formula & symmetry & case & functional & lowest ω_opt(Γ) from HSE06 (< 0 if imaginary) [cm-1] & HSE06 hybrid-functional frequency of the top Gamma-point mode excluding the LO shift [cm-1] & lowest phonon frequency at cell-doubling wavevectors (HSE06, negative if imaginary) [cm-1] & minimum phonon frequency ω_min from the HSE06 hybrid functional (negative if imaginary, otherwise 0) [cm-1] & upper limit of the phonon spectrum calculated with HSE06 [cm-1] & HSE06 mean phonon frequency ⟨ω⟩ [cm-1] \\
\hline
PaNbO5 & Pnma & element: O & harmonic phonons in HSE06 (as a correction to r2SCAN's) & 50 & 918 & 41 & 0 & 919 & 331 \\
Ba4FeO12SrW2 & C2/m, No. 12 & element: Sr & harmonic phonons in HSE06 (with PBEsol+U's Born charges) & 50 & 846 & 39 & 0 & 846 & 290 \\